First-principles data

[HISS] ScZrAl (110) in I4mm, film 11.1 angstroms in thickness (remark: doubtful: it includes the strain energy of another functional's geometry): E_surf = 1.60 J m⁻²
[SevenNet-l3i5 (machine-learned potential)] L12 TiPd3 in Pm-3m, Ag substituting for Pd, 1 in 24: energy of substitution = 1.21 eV
[PBEsol] double perovskite MgLa2RhO6: electronic density of states near the Fermi level (within about 0.4 eV) = 0.507 states/eV per atom, spin polarisation near the Fermi level = -34.69 %, largest single-site spin moment (m_max) = 0.497 μ_B
[PBEsol] SrCa2Zn2Ga2 in R-3m, neutral Zn on the Ga site, 28-atom cell, chemical potentials of the pure elements: defect formation enthalpy ΔHf = 0.66 eV
[HISS] ScAgSe2 in P212121: calculated energy gap = 2.11 eV
[HSE12] MgAgF4 (001) in P21/c, film 13.5 angstroms in thickness: electronic density of states near the Fermi level (within about 0.2 eV) = 0.222 states/eV per atom
[PBEsol] HAlSO5 in C2/c, neutral Al-site vacancy, 32-atom simulation cell: avg. 1NN radial relaxation around the defect (+ outward, − inward) = 0.143 Å, maximum host-atom displacement Δr_max = 0.473 Å
[PBEsol+D3(BJ)] InGa3Se3S in Pm, nanosheet, 2L (remark: doubtful): EA = 4.03 eV
[LDA] Sc4CuC2Sb in P-6m2, neutral C-site vacancy, 32-atom cell, chemical potentials of the pure elements (remark: doubtful: it includes the strain energy of another functional's geometry): defect formation enthalpy ΔHf = 1.64 eV
[r2SCAN+SOC] Zr2WTi2C5 in R-3m, P incorporated on the C sublattice (next to 6 Ti), 1 in every 20 substituted (remark: doubtful: it includes the strain energy of another functional's geometry): energy of substitution = 0.44 eV
[r2SCAN] BaRuIn3 in R-3m: electronic density of states near the Fermi level (within about 0.4 eV) = 0.517 states/eV per atom
[HSE06] NaTl3Cu4Te2O12 in C2/m, Ag incorporated on the Cu sublattice, 1 in every 8 substituted (remark: not the ground state; doubtful: the cells may be in different spin or electronic states, so their differences needn't come from the stated change): net spin magnetic moment per cell = 6 μ_B